r²SCAN+U predicts that a (021)-oriented CoPt₃O₆ surface (Cmmm, no. 65) (outermost layer 2 O, subsurface O) has an outer atoms move out from slab middle (O) of 0.02 Å. r²SCAN gives a (100)-oriented Li₃Ba₂TaN₄ surface (C2/c, no. 15) (outermost layer Li, subsurface Ba) an outer atoms move out from slab middle (Li) of -0.23 Å. r²SCAN predicts that a (101̄1)-oriented Y₃Ag₂Al₇ surface (R3̄m, no. 166) (outermost layer half a plane of Y, subsurface Al) has an outer atoms move out from slab middle (Y) of -0.41 Å. r²SCAN+rVV10 predicts that the (100) surface of CuInSe2 (P-4m2) (ending in half a plane of CuSe over InSe) has an outer atoms move out from slab middle (Cu) of -0.39 Å and an outer atoms move out from slab middle (Se) of 0.21 Å. r²SCAN predicts that a (1̄11)-oriented Ni₇PtSi₈ surface (P1̄, no. 2) (outermost layer 2 Si, subsurface NiPt) has an outer atoms move out from slab middle (Si) of -0.18 Å. r²SCAN predicts that the (100) surface of PbP7 (P21/c) (ending in P over P and Pb) has an outer atoms move out from slab middle (P) of -0.10 Å. r²SCAN gives a (001)-oriented Zr₃Si surface (P4₂/n, no. 86) (outermost layer Zr (out of ZrSi), subsurface Si (out of ZrSi), Zr, Zr, Zr, Zr, ZrSi, ZrSi and Zr) an outer atoms move out from slab middle (Zr) of -0.26 Å. r²SCAN gives a (201)-oriented cubic SnWO₄ surface (outermost layer O, subsurface O, Sn (out of SnO), O (out of SnO) and SnW) an outer atoms move out from slab middle (O) of -0.08 Å.